First-principles data

Crystal	System	Theory	Remark	Result
amorphous In-Ga oxide (In:Ga = 1:2)	O atom (bonded to 1 In and 2 Ga; 3.66 Å from the defect) at an O vacancy holding one H (charge +1; as H on metal; the missing O was bonded to 1 In and 3 Ga; nearest metals Ga at 2.1 Å, Ga at 2.1 Å, In at 2.2 Å, Ga at 2.4 Å and Ga at 3.2 Å)	r2SCAN	not checked against measurements; a learned potential made the glass; without the cell's charged background, about 0.2 eV higher per unit of positive charge; with the core hole its sign may differ	initial-state O 1s core-level shift (CLS) from the mean O binding energy in the defect-free film -0.48 eV; initial-state ΔBE(O 1s) vs. the same atom without the defect 0.06 eV
amorphous indium gallium zinc oxide with an atomic ratio of In:Ga:Zn = 1:3:6	O atom (bonded to 1 Ga and 2 Zn; 3.00 Å from the defect) at an O vacancy (charge 0; the missing O was bonded to 2 Ga and 2 Zn; nearest metals Ga at 1.4 Å, Ga at 1.6 Å, Zn at 2.1 Å, Zn at 2.5 Å and Zn at 3.3 Å)	r2SCAN	not checked against measurements; a learned potential made the glass; with the core hole its sign may differ	initial-state O 1s core-level shift (CLS) from the mean O binding energy in the defect-free film -0.21 eV; initial-state ΔBE(O 1s) vs. the same atom without the defect -0.28 eV
a-InGaZnO₄ (cooling rate 270 K/ps)	O atom (bonded to 2 In, 1 Ga and 1 Zn; 3.43 Å from the defect) at interstitial H (charge -1; as a hydroxyl; nearest metals In at 2.5 Å, In at 2.5 Å, In at 2.8 Å, Zn at 2.8 Å and In at 3.0 Å)	r2SCAN	not checked against measurements; a learned potential made the glass; metals trap two of the electrons, and in HSE06 such forms are almost never as stable as charge +1; without the cell's charged background, about 0.2 eV higher per unit of positive charge; with the core hole its sign may differ	initial-state O 1s core-level shift (CLS) from the mean O binding energy in the defect-free film 0.34 eV; initial-state ΔBE(O 1s) vs. the same atom without the defect -0.02 eV
indium zinc oxide (amorphous, 5 In per 1 Zn)	O atom (bonded to 3 In and 1 Zn; 3.11 Å from the defect) at an O vacancy holding one H (charge +1; as H on metal; the missing O was bonded to 1 In and 2 Zn; nearest metals In at 1.8 Å, Zn at 2.1 Å, Zn at 2.7 Å, In at 3.6 Å and In at 3.6 Å)	r2SCAN	not checked against measurements; a learned potential made the glass; without the cell's charged background, about 0.2 eV higher per unit of positive charge; with the core hole its sign may differ	initial-state O 1s core-level shift (CLS) from the mean O binding energy in the defect-free film 0.25 eV; initial-state ΔBE(O 1s) vs. the same atom without the defect -0.02 eV
indium gallium oxide (amorphous, 1 In per 1 Ga)	O atom (bonded to 1 In and 2 Ga; 3.66 Å from the defect) at an O vacancy (charge 0; the missing O was bonded to 3 In; nearest metals In at 1.8 Å, In at 2.0 Å, In at 2.0 Å, Ga at 3.2 Å and In at 3.6 Å)	r2SCAN	not checked against measurements; a learned potential made the glass; with the core hole its sign may differ	initial-state O 1s core-level shift (CLS) from the mean O binding energy in the defect-free film -0.06 eV; initial-state ΔBE(O 1s) vs. the same atom without the defect 0.05 eV
amorphous indium gallium zinc oxide with an atomic ratio of In:Ga:Zn = 2:1:3	O atom (neighbours Ga at 1.85 Å (which has 4 O), Ga at 1.86 Å (5 O), Zn at 1.91 Å (4 O)), undefected host, quenched structure no. 1	r2SCAN	not checked against measurements; a learned potential made the glass	initial-state O 1s core-level shift (CLS) from the mean O binding energy in the defect-free film 0.23 eV
amorphous indium gallium zinc oxide with an atomic ratio of In:Ga:Zn = 5:1:3	O atom (bonded to 3 In and 1 Zn; 3.14 Å from the defect) at interstitial H (charge -1; as H on metal; nearest metals In at 1.8 Å, In at 2.3 Å, In at 2.4 Å, Zn at 2.7 Å and In at 3.4 Å)	r2SCAN	not checked against measurements; a learned potential made the glass; usually not the lowest form at this charge; includes a lasting rearrangement of the glass; without the cell's charged background, about 0.2 eV higher per unit of positive charge; with the core hole its sign may differ	initial-state O 1s core-level shift (CLS) from the mean O binding energy in the defect-free film 0.01 eV; initial-state ΔBE(O 1s) vs. the same atom without the defect -0.04 eV
amorphous form of Ga₂O₃	O atom (bonded to 3 Ga; 2.50 Å from the defect) at interstitial H (charge +1; as a hydroxyl; nearest metals Ga at 2.4 Å, Ga at 2.5 Å, Ga at 2.8 Å, Ga at 3.3 Å and Ga at 3.3 Å)	r2SCAN	not checked against measurements; a learned potential made the glass; includes a lasting rearrangement of the glass; without the cell's charged background, about 0.2 eV higher per unit of positive charge; with the core hole its sign may differ	initial-state O 1s core-level shift (CLS) from the mean O binding energy in the defect-free film -0.27 eV; initial-state ΔBE(O 1s) vs. the same atom without the defect -0.06 eV
amorphous In-Ga-Zn oxide (In:Ga:Zn = 3:1:2)	O atom (bonded to 1 In, 1 Ga and 2 Zn; 3.38 Å from the defect) at interstitial H (charge -1; as a hydroxyl; nearest metals In at 2.4 Å, In at 2.5 Å, Ga at 2.6 Å, Zn at 2.7 Å and Zn at 2.8 Å)	r2SCAN	not checked against measurements; a learned potential made the glass; metals trap two of the electrons, and in HSE06 such forms are almost never as stable as charge +1; without the cell's charged background, about 0.2 eV higher per unit of positive charge; with the core hole its sign may differ	initial-state O 1s core-level shift (CLS) from the mean O binding energy in the defect-free film 0.31 eV; initial-state ΔBE(O 1s) vs. the same atom without the defect -0.12 eV
amorphous In-Ga-Zn oxide (In:Ga:Zn = 1:3:2)	O atom (of a hydroxyl; neighbours Zn at 1.91 Å (which has 5 O), In at 2.10 Å (5 O); H at 0.981 Å; 0.98 Å from the defect) at interstitial H (charge -1; as a hydroxyl; nearest metals Zn at 2.4 Å, In at 2.7 Å, Ga at 2.7 Å, Zn at 2.7 Å and In at 2.8 Å)	r2SCAN	not checked against measurements; a learned potential made the glass; metals trap two of the electrons, and in HSE06 such forms are almost never as stable as charge +1; includes a lasting rearrangement of the glass; without the cell's charged background, about 0.2 eV higher per unit of positive charge; with the core hole its sign may differ	initial-state O 1s core-level shift (CLS) from the mean O binding energy in the defect-free film -0.50 eV; initial-state ΔBE(O 1s) vs. the same atom without the defect -0.56 eV
amorphous indium gallium zinc oxide with an atomic ratio of In:Ga:Zn = 1:1:4	O atom (bonded to 1 In and 2 Zn; 3.31 Å from the defect) at interstitial H (charge -1; as a hydroxyl; nearest metals Ga at 2.5 Å, Zn at 2.7 Å, In at 2.8 Å, Ga at 3.4 Å and Zn at 3.6 Å)	r2SCAN	not checked against measurements; a learned potential made the glass; metals trap two of the electrons, and in HSE06 such forms are almost never as stable as charge +1; includes a lasting rearrangement of the glass; without the cell's charged background, about 0.2 eV higher per unit of positive charge; with the core hole its sign may differ	initial-state O 1s core-level shift (CLS) from the mean O binding energy in the defect-free film -0.48 eV; initial-state ΔBE(O 1s) vs. the same atom without the defect 0.07 eV
amorphous indium gallium zinc oxide with an atomic ratio of In:Ga:Zn = 2:1:2	O atom (of a hydroxyl; neighbours Zn at 2.03 Å (which has 5 O), In at 2.10 Å (5 O), Zn at 2.32 Å (6 O); H at 0.990 Å; 0.99 Å from the defect) at an O vacancy holding two H (charge +2; as one H on metal and a hydroxyl; the missing O was bonded to 3 In and 1 Ga; nearest metals Ga at 1.8 Å, In at 2.3 Å, In at 2.5 Å, In at 2.5 Å and Ga at 3.6 Å)	r2SCAN	not checked against measurements; a learned potential made the glass; without the cell's charged background, about 0.2 eV higher per unit of positive charge; with the core hole its sign may differ	initial-state O 1s core-level shift (CLS) from the mean O binding energy in the defect-free film 0.88 eV; initial-state ΔBE(O 1s) vs. the same atom without the defect 1.38 eV